amorphous Al0.5Ti0.5O1.07N0.46 deposited on GaN was studied in r²SCAN (remark: a learned potential made the glass), where its density of the dielectric equals 3.31 g cm⁻³ and its optical dielectric constant of the insulator equals 4.62.